Calculated properties

transition-state theory on optB88-vdW//r2SCAN+rVV10 (no better than guessing on published processes) gives the initial uptake of tricarbonyl(trimethylenemethane)ruthenium after the inhibitor (dimethylamino)trimethylsilane (100 Pa; a full layer wherever it stays) on bare TiN(100) vs. amorphous SiO2 (4.1 OH nm⁻²) (precursor at 10 Pa) (remark: r2SCAN+rVV10 missed its lab check on sticking probabilities; first steps on ideal surfaces, not a film's selectivity; one patch of a glass that a learned potential made; the limits are for a further step that takes 1 s or no time; the reference surface relaxed to a lower form; the slab has a lower form; this approach missed its lab check on selectivity; uptake on SiO2 is rough) a log₁₀ of uptake rate on TiN(100) over SiO2 (lower limit, 150 °C) of 30.1, a log₁₀ of uptake rate on TiN(100) over SiO2 (lower limit, 250 °C) of 22.1, an upper bound on log10(r_TiN(100)/r_SiO2) at 150 °C of 36.4 and an upper bound on log10(r_TiN(100)/r_SiO2) at 250 °C of 30.9.